DFT results

With DFT-HSE06, we obtain for Sr3GaO (Pm-3m, no. 221) a computed band gap Eg of 0.00 eV.

Calculations on the (110) surface of ScAuAg (P4/mmm) (5.0 Å film) with HSE12s yield a computed band gap Eg of 0.00 eV.

With r²SCAN+D3(BJ)-ATM+SOC, we obtain for a (11-20) slab of BaYPt2P2 (P-3m1, no. 164) (d_slab = 6.2 Å) a computed band gap Eg of 0.00 eV.

Calculations on a (110) slab of ScHfN2 (P4/mmm, no. 123) (d_slab = 6.7 Å) with DFT-HSE06 yield a computed band gap Eg of 0.00 eV.

Calculations on a (010) film of SrMg5In6 (about 7 Å thick ({110} on the underlying tetragonal axes)) with MGGAC yield a computed band gap Eg of 0.00 eV.

With TM, we obtain for a (110) slab of PdAl4Si (I41/amd, no. 141) (d_slab = 4.2 Å) a computed band gap Eg of 0.00 eV.

Calculations on the (001) surface of NaGaAs (C2/m) (7.1 Å film) with DFT-PBEsol yield a computed band gap Eg of 0.57 eV.

With DFT-HSE06, we obtain for Zr4TaN4 (I4/m, no. 87) a computed band gap Eg of 0.00 eV.

With HSE03, we obtain for a (001) slab of Sc2CrC2 (C2/m, no. 12) (d_slab = 22.0 Å) a computed band gap Eg of 0.00 eV.

Calculations on K2NiF4-type Ca2SiO4 (I4/mmm) with DFT-HSE06 yield a computed band gap Eg of 6.15 eV.

Calculations on a (001)-oriented slab of TaNb2 (t ≈ 10 Å, outermost Nb atoms replaced with Hf) with DFT-r2SCAN yield a computed band gap Eg of 0.00 eV.

With DFT-HSE06, we obtain for a (100) slab of Ru3Co3Ni2Al4 (P2/m, no. 10) (d_slab = 12.1 Å) a computed band gap Eg of 0.00 eV.

Calculations on a (110) slab of IrRhGe4 (I41/amd, no. 141) (d_slab = 8.3 Å) with DFT-HSE06 yield a computed band gap Eg of 0.00 eV.

With r²SCAN+D3(BJ), we obtain for ScAsS4 (P-1, no. 2) a computed band gap Eg of 1.49 eV.

Calculations on VRu3Te6 (R-3, no. 148) with DFT-r2SCAN yield a computed band gap Eg of 0.00 eV.

Calculations on Sr2Sb (I4/mmm) with EV93 yield a computed band gap Eg of 0.00 eV.

With DFT-PBEsol, we obtain for a (110)-oriented slab of ZrAg4 (film thickness ~14 Å, {210}-oriented with respect to the parent cubic axes, Zn in place of the outermost Ag) a computed band gap Eg of 0.00 eV.

With HSEsol, we obtain for NpCl3 (neptunium trichloride) (P63/m, no. 176) a computed band gap Eg of 2.93 eV.

Calculations on a (001) slab of TaV2Si6 (C222, no. 21) (d_slab = 6.4 Å) with DFT-HSE06 yield a computed band gap Eg of 0.00 eV.

With DFT-HSE06, we obtain for ScInO3 (R-3, no. 148) a computed band gap Eg of 4.55 eV.

With DFT-HSE06, we obtain for a (100) film of Pd2ZnIn2 (about 10 Å thick (on the ordered crystal's own axes)) a computed band gap Eg of 0.00 eV.

With DFT-r2SCAN, we obtain for CsRbPdH4 (I-4m2, no. 119) a computed band gap Eg of 2.84 eV.

Calculations on a (001) slab of Ti2As (Pnma, no. 62) (d_slab = 8.1 Å) with DFT-PBEsol yield a computed band gap Eg of 0.00 eV.

Calculations on a (100)-oriented slab of CsVS3 (thickness t ≈ 10 Å (ordered-cell indices), Se substitution at the outermost S sites) with DFT-r2SCAN yield a computed band gap Eg of 0.32 eV.